Zn-Cu-Ga compound Zn$_4$Cu$_2$Ga (space group I4/mmm, No. 139), on the lattice of Au4Cu2Ga
functional: r2SCAN-L
density of states within about 0.2 eV of the Fermi level: 0.305 states/eV per atom

In$_2$NAs (space group P3m1, No. 156)
functional: GGA-PBEsol
density of states within about 0.2 eV of the Fermi level: 0.197 states/eV per atom
mean Fermi velocity: 3.561 10⁵ m/s
Drude plasma energy (mean over directions): 2.291 eV
Drude plasma energy (in the basal plane): 2.509 eV
resistivity times mean free path, ρλ (mean over directions): 46.31 10⁻¹⁶ Ω m²
resistivity times mean free path, ρλ (in the basal plane): 38.43 10⁻¹⁶ Ω m²

Mg-Ni compound MgNi (space group P4/mmm, No. 123)
functional: DFT-LDA
density of states within about 0.2 eV of the Fermi level: 0.355 states/eV per atom
mean Fermi velocity: 6.078 10⁵ m/s

Pt-Pd compound PtPd$_2$ (space group Cmcm, No. 63), -4.5% uniaxial strain along [001]
functional: rev-vdW-DF2
density of states within about 0.2 eV of the Fermi level: 1.864 states/eV per atom
energy relative to the unstrained cell: 7.452 meV/atom
uniaxial stress, positive in tension: -3.390 GPa

Ru-Pt-Al compound RuPt$_2$Al$_4$ (space group R$\bar{3}$m, No. 166), -1% uniaxial strain along [0001]
functional: HSE06 hybrid DFT
density of states within about 0.2 eV of the Fermi level: 0.211 states/eV per atom
energy relative to the unstrained cell: 1.237 meV/atom
uniaxial stress, positive in tension: -2.665 GPa

Nb-Ni compound NbNi$_4$ (space group I4/m, No. 87)
functional: HSE06 hybrid DFT
density of states within about 0.2 eV of the Fermi level: 0.594 states/eV per atom
shear modulus (Hill average): 75.89 GPa
Young's modulus (Hill average): 204.4 GPa
elastic constant C11: 303.9 GPa
elastic constant C12: 167.2 GPa
elastic constant C13: 192.4 GPa

Lu-Pt-Pd compound Lu$_2$PtPd (space group Fm$\bar{3}$m, No. 225)
functional: r2SCAN meta-GGA
density of states within about 0.2 eV of the Fermi level: 0.476 states/eV per atom
shear modulus (Hill average): 42.86 GPa
Young's modulus (Hill average): 115.1 GPa
elastic constant C11: 175.0 GPa
elastic constant C12: 95.36 GPa
elastic constant C44: 45.03 GPa

Ti-Au-Ga compound TiAu$_2$Ga (space group P6$_3$/mmc, No. 194), on the lattice of TiPt2Ga
functional: r2SCAN+SOC
density of states within about 0.2 eV of the Fermi level: 0.693 states/eV per atom